Relaxed structures from a DFT study of Cr on Mg's site in MgO (Fm-3m)

They can include metastable forms, forms that only their symmetry keeps from distorting, and reference structures, such as a clean host or a free molecule. Many lattices were held, and may come from another functional. Learned potentials proposed many of the starting structures, and made any amorphous part.

A supercell with the defect (1 Cr, 79 Mg and 80 O atoms, charge +2, net moment 2 μB), relaxed in HSE06:
160
Lattice="4.2038 8.4076 -8.4076 8.4076 8.4076 4.2038 8.4076 -8.4076 4.2038" pbc="T T T"
Mg 4.204 6.286 -6.272
O 6.293 6.318 -6.322
Mg 6.323 8.408 -6.273
O 8.421 2.081 -4.204
Mg 10.478 2.135 -4.204
O 2.102 4.204 -4.204
Mg 4.202 4.201 -4.199
O 6.303 4.203 -4.207
Mg 8.403 4.208 -4.206
O 10.53 4.19 -4.206
O 4.204 6.319 -4.211
Mg 6.308 6.301 -4.198
O 8.405 6.305 -4.211
Mg 10.506 6.315 -4.206
O 6.289 8.407 -4.215
Mg 8.41 8.408 -4.205
O 10.505 8.408 -4.211
O 8.405 10.51 -4.211
Mg 10.506 10.5 -4.206
O 10.53 12.625 -4.206
O 12.611 14.893 -4.203
O 12.612 -0.001 -2.219
Mg 6.306 0 -2.102
O 8.426 0 -2.124
Mg 10.493 0 -2.069
O 2.089 2.09 -2.085
Mg 4.206 2.105 -2.104
O 6.306 2.098 -2.102
Mg 8.405 2.105 -2.099
O 10.523 2.09 -2.118
Mg 12.611 2.121 -2.069
O 14.701 2.091 -2.117
O 4.2 4.202 -2.097
Mg 6.306 4.203 -2.102
O 8.411 4.202 -2.107
Mg 10.507 4.209 -2.099
O 12.61 4.189 -2.122
Mg 14.715 4.209 -2.097
O 6.306 6.307 -2.102
Mg 8.407 6.303 -2.11
O 10.507 6.304 -2.104
Mg 12.609 6.315 -2.099
O 14.712 6.306 -2.099
Mg 6.306 8.408 -2.102
O 8.404 8.408 -2.114
Mg 10.51 8.408 -2.111
O 12.605 8.408 -2.099
Mg 14.703 8.408 -2.104
O 16.831 8.408 -2.078
Mg 8.407 10.513 -2.11
O 10.507 10.511 -2.104
Mg 12.609 10.501 -2.099
O 14.712 10.51 -2.099
Mg 10.507 12.607 -2.099
O 12.61 12.627 -2.122
Mg 14.714 12.606 -2.098
Mg 8.407 8.408 -0.053
Mg 6.317 -2.106 -0.001
O 8.415 -2.102 -0.003
Mg 10.508 -2.106 0.007
Cr 0.001 0 0
O 1.92 0 0
Mg 4.273 0 0
O 6.322 0 -0.005
Mg 8.412 0 0.004
O 10.528 0 -0.009
Mg 2.133 2.135 0.001
O 4.19 2.081 0
Mg 6.317 2.106 -0.001
O 8.415 2.102 -0.002
Mg 10.508 2.106 0.007
O 12.612 2.088 -0.007
Mg 14.716 2.106 0.006
Mg 4.209 4.208 0.002
O 6.309 4.204 0.003
Mg 8.41 4.201 -0.005
O 10.509 4.204 0
Mg 12.609 4.207 0.005
O 14.71 4.204 -0.003
Mg 16.81 4.199 -0.002
Mg 6.303 6.302 -0.006
O 8.407 6.319 0.008
Mg 10.511 6.302 -0.007
O 12.604 6.306 0.003
Mg 14.703 6.302 0.001
O 16.829 6.326 0
Mg 18.886 6.273 -0.001
O 10.491 8.408 0.009
Mg 12.608 8.408 -0.004
O 14.698 8.408 0.005
Mg 16.747 8.408 0
O 19.099 8.407 0
Mg 10.511 10.513 -0.007
O 12.604 10.51 0.003
Mg 14.703 10.513 0.001
Mg 12.612 0 0.053
O 4.204 -4.204 2.102
Mg 6.305 -4.199 2.098
O 8.409 -4.219 2.122
Mg 10.512 -4.199 2.099
Mg 4.208 -2.105 2.104
O 6.307 -2.102 2.099
Mg 8.41 -2.093 2.099
O 10.511 -2.103 2.104
Mg 12.612 -2.105 2.11
O 4.188 0 2.078
Mg 6.316 0 2.105
O 8.414 0 2.099
Mg 10.509 0 2.111
O 12.615 0 2.113
Mg 4.208 2.105 2.104
O 6.307 2.102 2.099
Mg 8.41 2.093 2.099
O 10.511 2.103 2.104
Mg 12.612 2.105 2.11
O 14.713 2.101 2.102
O 4.204 4.204 2.102
Mg 6.304 4.199 2.098
O 8.409 4.219 2.122
Mg 10.512 4.199 2.099
O 12.608 4.206 2.107
Mg 14.713 4.204 2.102
O 16.819 4.206 2.097
O 6.318 6.317 2.117
Mg 8.408 6.287 2.069
O 10.496 6.317 2.118
Mg 12.614 6.303 2.099
O 14.713 6.31 2.102
Mg 16.813 6.303 2.105
O 18.931 6.318 2.085
Mg 10.526 8.407 2.069
O 12.593 8.408 2.125
O 8.408 8.409 2.219
O 8.408 -6.485 4.202
O 10.489 -4.218 4.206
Mg 8.408 -4.133 4.204
O 8.407 -2.09 4.204
Mg 10.513 -2.092 4.206
O 12.614 -2.102 4.211
Mg 8.408 0 4.204
O 10.514 0 4.211
Mg 12.609 0 4.205
O 14.73 0 4.215
O 8.408 2.091 4.204
Mg 10.513 2.092 4.206
O 12.614 2.103 4.212
Mg 14.711 2.106 4.198
O 16.815 2.088 4.211
Mg 8.407 4.134 4.204
O 10.489 4.218 4.206
Mg 12.616 4.199 4.206
O 14.716 4.204 4.207
Mg 16.817 4.207 4.199
Mg 10.541 6.273 4.204
O 12.598 6.326 4.204
Mg 12.607 -2.105 6.303
Mg 14.696 -0.001 6.273
Mg 12.607 2.105 6.303
O 14.726 2.09 6.322
Mg 16.815 2.121 6.272
